Calculations on an O atom (bonded to 1 Ga and 3 Zn; 2.91 Å from the defect) at interstitial H (charge +1; as a hydroxyl; nearest metals Ga at 2.4 Å, Ga at 2.6 Å, Zn at 2.6 Å, Zn at 2.9 Å and Ga at 3.0 Å) in amorphous InGaZnO4 of low density (5.53 g/cm³) with LAK on r2SCAN geometries (remark: such values missed their lab check; a learned potential made the glass) yield a quadrupole coupling C_Q of ¹⁷O of -3.67 MHz.
With optB88-vdW//r2SCAN+rVV10, we obtain for the reaction [C4H9O3P]H* + HfCl4 → [C4H9O3P]HfCl3* + HCl at a full inhibitor layer of butylphosphonic acid (bound by BuPO3H2 → PC4H10O3* + ½ H2; 5.9 per nm²), less one molecule per cell, on bare molybdenum(110) (1.54 nm² supercell) (remark: not checked against measurements; a higher saddle may lie on the way; a lower path may exist; the reference layer relaxed to a lower form) a transition-state energy (relative to the separated reactants) of 1.88 eV and an activation barrier (from the adsorbed state) of 2.41 eV.
With transition-state theory on HSE06-D3(BJ)//r2SCAN+rVV10, we obtain for the reaction N-H* + HfCl4 → N-HfCl3* + HCl at a full inhibitor layer of butyltrihydroxysilane (bound by Si(nBu)(OH)3 + NH2* → SiC4H11O3* + NH3; 3.4 per nm²) on amorphous Si3N4 with 4.3 NH2 and 4.3 NH per nm² (1.16 nm² cell, gas at 10 Pa) (remark: not checked against measurements; an unconfirmed saddle; its edge-sharing tetrahedra may be unusually reactive; one patch of a glass that a learned potential made; the slab has a lower form; with estimated vibrations) a log10 of the rate constant of the reaction from the adsorbed state in s⁻¹ (250 °C) of -8.9.
With PBEsol, we obtain for the (10-14) twin grain boundary in WC-structured WC (remark: not checked against measurements) a grain boundary energy of 3.285 J/m².
Calculations on the reaction N-H* + Ru(EtCp)(dmpd) → N-Ru(EtCp)* + Hdmpd (Ru(EtCp)(dmpd) = (2,4-dimethylpentadienyl)(ethylcyclopentadienyl)ruthenium) on AlN(0001) fully covered by NH2 and NH3 in a 3:1 ratio, one per top Al site (lateral cell area 1.00 nm², under 10 Pa of gas) with transition-state theory on optB88-vdW//r2SCAN+rVV10 (remark: r2SCAN+rVV10 missed its lab check on sticking probabilities; a higher saddle may lie on the way; crowded by its periodic images; the polar slab has an unscreened field) yield a log10 of the net rate per site in s⁻¹, ignoring competing reactions (150 °C) of -20.9, a log10 of the net rate per site in s⁻¹, ignoring competing reactions (250 °C) of -17.1, a log10 of the net rate per site in s⁻¹, ignoring competing reactions (350 °C) of -14.5 and a log10 of the net rate per site in s⁻¹, ignoring competing reactions (450 °C) of -12.6.
Calculations on a Zn atom (bonded to 5 O at 1.94 to 2.33 Å) in amorphous GaZnO_x (Ga/Zn = 1/1) (defect-free quenched configuration #2) with r2SCAN with semicore states (remark: such values missed their lab check; a learned potential made the glass) yield a quadrupole coupling C_Q of ⁶⁷Zn of 36.2 MHz.
With r2SCAN, we obtain for diffusion of the Zr_{Co}-V_{Co} complex in CaF2-type cobalt disilicide (path: the lowest for long-range travel) (remark: a rival form or path lies close; not checked against measurements) a migration volume (positive if pressure raises the barrier) of 2.0 Å³, a slope of the migration barrier with tensile biaxial strain in the (001) plane (minimum over orientations) of -87 meV/%, a slope of the migration barrier with tensile biaxial strain in the (001) plane (maximum over orientations) of 52 meV/%, a slope of the migration barrier with tensile strain under uniaxial stress along [100] (minimum over orientations) of -51 meV/% and a slope of the migration barrier with tensile strain under uniaxial stress along [100] (maximum over orientations) of 36 meV/%.
With r2SCAN on r2SCAN+rVV10 geometries, we obtain for a free-standing rutile (P42/mnm) TiO2(101) slab with 6 cation layers (relaxed in-plane lattice parameters, as-cut surface areas, clean surfaces) (remark: not checked against measurements) a surface energy (mean of both faces) of 1.24 J/m² and a magnitude of the difference between its faces' vacuum levels of 0.00 eV.